| crystal | symmetry | method | result |
|---|---|---|---|
| Al<sub>7</sub>Pt<sub>2</sub>Mo | P4mm | r²SCAN | max. atomic moment 0.75 μ_B; magnetic polarization J 0.00 T; magnitude of the spin polarisation P at the Fermi energy 0.0 %; ferromagnetic stabilization energy relative to the lowest competing magnetic order -4 meV per magnetic atom |
| Mn3BiSb | P-6m2 | r²SCAN | max. atomic moment 4.18 μ_B; magnetic polarization J 0.00 T; magnitude of the spin polarisation P at the Fermi energy 0.0 %; ferromagnetic stabilization energy relative to the lowest competing magnetic order -34 meV per magnetic atom |
| VZrCsF<sub>7</sub> | Cmcm | r2SCAN+U | max. atomic moment 2.30 μ_B; magnetic polarization J 0.00 T; ferromagnetic stabilization energy relative to the lowest competing magnetic order -1 meV per magnetic atom |
| VLiCsTe<sub>2</sub> | I-4m2 | PBE | max. atomic moment 2.53 μ_B; magnetic polarization J 0.21 T; magnitude of the spin polarisation P at the Fermi energy 100 %; ferromagnetic stabilization energy relative to the lowest competing magnetic order 1 meV per magnetic atom |